Compound	System	Theory	Remark	Segregation energy from its most stable site in bulk Ru (negative if bound) (most stable site) [eV]
Ti at the hcp Ru Σ7(0001) twist boundary	solute coverage 0.75 atoms/nm²	DFT-PBEsol	the same calculation in r2SCAN missed its lab check	-0.38